Simulation summary

tetragonal Hf₁₁CdSi₈ (I4/m) | PBEsol | density of states within about 0.4 eV of the Fermi energy: 0.532 states/eV per atom
rhombohedral Ga₃Al₂P₂Sb₃(112̄0) surface (R3m), 8.3 Å film | r2SCAN | IP: 5.14 eV
Ta12Ag2Ir13 (Cm), close pair | PBEsol (remark: doubtful: the cells may differ in a second way, such as a distortion that only some of them made, so their differences needn't come from the stated change) | E(pair) − E(isolated defects): -0.239 eV
tetragonal MnIr₈ (I4/mmm) | mBEEF | density of states within about 0.4 eV of the Fermi energy: 0.870 states/eV per atom | electron spin polarization in an energy window around E_F: 3.59 % | maximum site-projected spin moment: 3.110 Bohr magnetons
tetragonal Cd₂HgZnTe₄ (P4̄2m), Mn incorporated on the Zn sublattice (MnZn), 1 in 4 | DD-PBE0 | computed largest gap near E_F: 0.902 eV | computed occupied-unoccupied gap: 0.902 eV | net μ_spin per cell: 5 Bohr magnetons | maximum site-projected spin moment: 4.357 Bohr magnetons
tetragonal MgTaIr₂(110) surface (P4/mmm), 4.2 Å film | r2SCAN | surface formation energy: 2.11 J m⁻²
tetragonal Gd₂Pd₂In (P4/mbm) | HSE06 | magnetic moment: 2.92 μB/atom
Al5Se8 (F-43m), (001) surface, 15.6 Å film | TM | WF: 5.59 eV
tetragonal PtIn₅(110) surface (I4/mcm), 3.5 Å film | PBEsol | density of states within about 0.2 eV of the Fermi energy: 0.560 states/eV per atom
Cs2Cd2SPo2 (C2/m), (010) surface, 7.1 Å film | r2SCAN | surface formation energy: 0.28 J m⁻²
CuRhF6 (P-31c), O substituting for F, 2.78% O | r2SCAN (remark: doubtful: the result may have an error that comes from the set-up or the analysis) | computed largest gap near E_F: 0.233 eV
tetragonal Sr₂PdGa₁₀(101) surface (I4/mmm), 4.3 Å film | SG4 (remark: doubtful: it includes the strain energy of another functional's geometry) | surface formation energy: 0.97 J m⁻²
Ti₂SiAsTe₂, neutral Si vacancy defect (VSi) in a sheet, 24-atom cell | HISS | WF: 4.69 eV
Ba3MnN3 (P63/m), (0001) surface, 13.6 Å film | r2SCAN | WF: 2.44 eV
monoclinic MgSc₆Ir₅ (C2/m), Pt incorporated on the Ir sublattice (PtIr) (site 1 of 3), 1 in 10 | BEEF-vdW (remark: doubtful: it includes the strain energy of another functional's geometry) | ΔE_sub: -0.26 eV
orthorhombic K₂TiF₅(100) surface (Immm), 6.0 Å film | r2SCAN | IP: 2.05 eV
tetragonal Ti₃TaRu₄(110) surface (P4/mmm), 6.5 Å film | r2SCAN | surface formation energy: 2.69 J m⁻²
HCdOF, slab cut parallel to the (010) plane, about 11 Å thick (on the ordered crystal's own axes) | PBEsol | IP: 6.87 eV
trigonal SbTe (P3̄m1), Ta incorporated on the Sb sublattice (TaSb) (site 1 of 3), 1 in 18 | HSE06 (remark: doubtful: it includes the strain energy of another functional's geometry) | ΔE_sub: 0.22 eV
monoclinic InBiS (C2/m), free-standing 2D crystal, 5 layers | HSE06+D3 | electron affinity: 3.81 eV
orthorhombic PbCd₃SeTe₃ (Pmm2), neutral Pb vacancy defect (VPb), 32-atom cell | DD-r2SCANH | computed largest gap near E_F: 1.732 eV | computed occupied-unoccupied gap: 1.732 eV
TaPd (P4/nmm), Mn substituting for Pd, 1 in 16 | PBEsol | density of states within about 0.4 eV of the Fermi energy: 0.591 states/eV per atom
Fe3Pt (P63/mmc) | r2SCAN | lowest optical-branch frequency at the BZ center (negative for an imaginary mode): 17.27 1/cm
cubic Ca₆SnO₈ (Fm3̄m), P incorporated on the O sublattice (PO) (6-fold site), 1 in 16 | HSE06 | computed largest gap near E_F: 2.391 eV | computed occupied-unoccupied gap: 0.000 eV | net μ_spin per cell: 1 Bohr magnetons | maximum site-projected spin moment: 0.354 Bohr magnetons
cubic NiCuZnAl(110) surface (F4̄3m), 4.1 Å film | LDA | WF: 4.47 eV
RbK5As2 (P3m1), (11-20) surface, 5.8 Å film | LDA (remark: doubtful: it includes the strain energy of another functional's geometry) | surface formation energy: 0.20 J m⁻²
Y5Sc3P8 (R-3m) | PET-OMAD-S (machine-learned potential) | shear modulus (VRH average): 57.40 GPa | VRH Young's modulus: 141.1 GPa | second-order elastic constant C11: 158.3 GPa | second-order elastic constant C12: 42.05 GPa | second-order elastic constant C13: 59.57 GPa | second-order elastic constant C33: 141.6 GPa
CuPdBiSe3 (P212121), (001) surface, 13.3 Å film | PET-OMat-S+D3(BJ) (machine-learned potential) | surface formation energy: 0.51 J m⁻²
rhombohedral Cu₃TaSSe₃ (R3m) | PET-OMat-S+D3(BJ) (machine-learned potential) | bulk elastic modulus: 43 GPa
Sn8Ge7Si (P1) | PBEsol (remark: doubtful) | density of states within about 0.4 eV of the Fermi energy: 0.138 states/eV per atom
ferroelectric LiTaO₃ (R3c), Al incorporated on the Ta sublattice (AlTa), 1 in 8 | MACE-MPA-0 (machine-learned potential) | ΔE_sub: 4.54 eV
monoclinic RhSi₂ (C2/m), Pd incorporated on the Rh sublattice (PdRh) (site 2 of 2), 1 in 12 | PBEsol | cell parameter a: 5.584 Å | cell parameter along the b axis: 11.06 Å | lattice constant c: 5.587 Å | average distance from the impurity site to the 9 nearest atoms: 2.536 Å | ΔV/V (per-atom volumes): 0.404 %